With DD-RSH-CAM, we obtain for a cerium dopant on a germanium site in GeSi3 in P-4m2, tetragonal (chemically ordered alloy) a distance from the Ce atom to its nearest neighbour, Si (charge +1) of 2.75 Å, a displacement of the Ce atom from the lattice site (charge +1) of 1.03 Å, a distance from the Ce atom to its nearest neighbour, Si (charge 0) of 2.80 Å, a displacement of the Ce atom from the lattice site (charge 0) of 1.05 Å, a distance from the Ce atom to its nearest neighbour, Si (charge -1) of 2.79 Å and a displacement of the Ce atom from the lattice site (charge -1) of 1.02 Å.